DFT results

Crystal  Space group  Functional  Mean bond length at the Cs site for 9-fold coordination [Å]  Mean bond length at the Rb site for 9-fold coordination [Å]
monoclinic ordered Cs0.5Rb0.5AuTeSe2  C2  r2SCAN meta-GGA  3.766  3.748